Simulation summary

Formula & System & Method & Remark & log10(D [cm²/s]) (q = +1, T = 100 °C) & log10(D [cm²/s]) (q = +1, T = 200 °C) & log10(D [cm²/s]) (q = +1, T = 300 °C) & log10(D [cm²/s]) (q = +1, T = 400 °C) \\
\hline
H interstitial in low-density amorphous InGaZnO4 (5.24 g/cm³) & 168-atom model no. 6 & DD-PBE0 + transition-state theory with r²SCAN prefactors & a learned potential made the glass; the activation energy is too high, to judge by measurements & -20.8 & -16.7 & -14.1 & -12.2 \\